compound, case, theory, remark, result
α-cristobalite SiO2(101) bearing 4.9 single silanols per nm² plus 2.5 added HCl per nm², "one impact of a neutral 25 eV Ar atom, incident along the normal, on a line that passes 1.64 Å from O 0.3 Å below the top and 1.97 Å from H at the top, slab at 0 K, depths below the host's highest atom, negative above it", r2SCAN molecular dynamics, "one trajectory, not a mean", nearest-neighbor distance d_NN of the projectile at 1.2 fs 3.30 angstrom; nearest-neighbor distance d_NN of the projectile at 7.1 fs 2.98 angstrom; nearest-neighbor distance d_NN of the projectile at 13 fs 2.79 angstrom; nearest-neighbor distance d_NN of the projectile at 18.9 fs 2.75 angstrom; nearest-neighbor distance d_NN of the projectile at 24.9 fs 2.38 angstrom; nearest-neighbor distance d_NN of the projectile at 30.8 fs 2.05 angstrom
bare Ru(0001), "one impact of a neutral 25 eV Kr atom, incident along the normal, on a line that passes 0.77 Å from Ru at the top and 1.30 Å from Ru 2.0 Å below the top, slab at 0 K, depths below the host's highest atom, negative above it", r2SCAN molecular dynamics, "one trajectory, not a mean", nearest-neighbor distance d_NN of the projectile at 1.3 fs 4.27 angstrom; nearest-neighbor distance d_NN of the projectile at 9.8 fs 3.64 angstrom; nearest-neighbor distance d_NN of the projectile at 18.4 fs 3.00 angstrom; nearest-neighbor distance d_NN of the projectile at 27 fs 2.38 angstrom; nearest-neighbor distance d_NN of the projectile at 36.1 fs 1.82 angstrom; nearest-neighbor distance d_NN of the projectile at 40.6 fs 1.70 angstrom
"4H-SiC(0001):H, one H per outermost Si atom", "one impact of a neutral 25 eV Ar atom, polar angle 0°, aim 0.1 Å from highest Si, trajectory clearing H at 1.5 Å above the top by 0.10 Å and Si at the top by 0.10 Å, T_slab = 0 K, depth origin at the host's highest atom, positive downward", r2SCAN molecular dynamics, "one trajectory, not a mean", nearest-neighbor distance d_NN of the projectile at 1.2 fs 2.97 angstrom; nearest-neighbor distance d_NN of the projectile at 7.1 fs 2.34 angstrom; nearest-neighbor distance d_NN of the projectile at 13 fs 1.78 angstrom; nearest-neighbor distance d_NN of the projectile at 19 fs 1.37 angstrom; nearest-neighbor distance d_NN of the projectile at 22.4 fs 1.28 angstrom; nearest-neighbor distance d_NN of the projectile at 26.5 fs 1.89 angstrom
bare TiN(100) surface, "one impact of a neutral 5 eV F atom, impinging along the normal, 0.1 Å from the highest Ti atom, its line 0.10 Å from an Ti 0.2 Å down and 0.10 Å from an N 2.2 Å down, 0 K slab, depth counted downward from the host's highest atom, negative above it", r2SCAN molecular dynamics, "one trajectory, not a mean", nearest-neighbor distance d_NN of the projectile at 1 fs 3.09 angstrom; nearest-neighbor distance d_NN of the projectile at 7.9 fs 2.44 angstrom; nearest-neighbor distance d_NN of the projectile at 14.3 fs 1.76 angstrom; nearest-neighbor distance d_NN of the projectile at 20.6 fs 1.28 angstrom; nearest-neighbor distance d_NN of the projectile at 25.7 fs 1.63 angstrom; nearest-neighbor distance d_NN of the projectile at 35.4 fs 2.63 angstrom
"initially bare monoclinic HfO2(-111), after adding 5.3 HF per nm²", "one impact of a neutral 25 eV Ar atom, target at 0 K, bombarded at normal incidence, line of incidence 1.68 Å from H (0.8 Å below the surface) and 1.51 Å from O (1.7 Å below), depth zero at the highest host atom, negative on the vacuum side", r2SCAN molecular dynamics, "one trajectory, not a mean", nearest-neighbor distance d_NN of the projectile at 1.2 fs 3.13 angstrom; nearest-neighbor distance d_NN of the projectile at 7.1 fs 2.60 angstrom; nearest-neighbor distance d_NN of the projectile at 13 fs 2.14 angstrom; nearest-neighbor distance d_NN of the projectile at 18.9 fs 1.89 angstrom; nearest-neighbor distance d_NN of the projectile at 26.2 fs 1.82 angstrom; nearest-neighbor distance d_NN of the projectile at 31.7 fs 1.60 angstrom
adsorbate-free W(100), "one impact of a neutral 25 eV He atom, normal incidence, impact parameters 1.86 and 1.99 Å to two top-layer W atoms, slab at 0 K, depth measured from the topmost host atom, positive inward", r2SCAN molecular dynamics, "one trajectory, not a mean", nearest-neighbor distance d_NN of the projectile at 456.3 fs 1.64 angstrom
bare MgO(100) surface, "one impact of a neutral 15 eV Ar atom, normal incidence (polar angle 0°), impact parameter 0.1 Å to the highest atom (O), 0.09 Å to top O and 0.10 Å to Mg 2.1 Å below the top, slab temperature 0 K, depths below the host's topmost atom, negative above", r2SCAN molecular dynamics, "one trajectory, not a mean", nearest-neighbor distance d_NN of the projectile at 76.3 fs 2.67 angstrom; nearest-neighbor distance d_NN of the projectile at 94.1 fs 2.65 angstrom; nearest-neighbor distance d_NN of the projectile at 109.1 fs 2.87 angstrom; nearest-neighbor distance d_NN of the projectile at 124.1 fs 3.34 angstrom; nearest-neighbor distance d_NN of the projectile at 139.1 fs 3.98 angstrom
adsorbate-free Mo(110), "one impact of a neutral 25 eV Kr atom, normally incident, aimed 0.87 Å from a top-layer Mo atom and 0.84 Å from one 2.1 Å deep, substrate temperature 0 K, depths relative to the highest substrate atom, negative above it", r2SCAN molecular dynamics, "one trajectory, not a mean", nearest-neighbor distance d_NN of the projectile at 1.3 fs 4.34 angstrom; nearest-neighbor distance d_NN of the projectile at 9.8 fs 3.71 angstrom; nearest-neighbor distance d_NN of the projectile at 18.4 fs 3.08 angstrom; nearest-neighbor distance d_NN of the projectile at 27 fs 2.46 angstrom; nearest-neighbor distance d_NN of the projectile at 36.1 fs 1.91 angstrom; nearest-neighbor distance d_NN of the projectile at 43 fs 1.76 angstrom
adsorbate-free Cu(111), "one impact of a neutral 25 eV Ne atom, normal incidence, impact parameters 0.71 and 1.90 Å to two top-layer Cu atoms, slab at 0 K, depth measured from the topmost host atom, positive inward", r2SCAN molecular dynamics, "the pseudopotentials make the closest collision's repulsion too low; one trajectory, not a mean", nearest-neighbor distance d_NN of the projectile at 0.8 fs 3.50 angstrom; nearest-neighbor distance d_NN of the projectile at 5 fs 2.86 angstrom; nearest-neighbor distance d_NN of the projectile at 9.3 fs 2.24 angstrom; nearest-neighbor distance d_NN of the projectile at 13.6 fs 1.64 angstrom; nearest-neighbor distance d_NN of the projectile at 18.7 fs 1.23 angstrom; nearest-neighbor distance d_NN of the projectile at 19.9 fs 1.24 angstrom
"monolayer hexagonal BN (h-BN), freestanding", "one impact of a neutral 25 eV Ar atom, θ = 0°, impact parameters 0.71 Å to the topmost B and 0.73 Å to the topmost N, T = 0 K, depth z positive into the slab from the highest host atom, z < 0 above it", r2SCAN molecular dynamics, "one trajectory, not a mean", nearest-neighbor distance d_NN of the projectile at 81.5 fs 2.89 angstrom; nearest-neighbor distance d_NN of the projectile at 110.1 fs 3.11 angstrom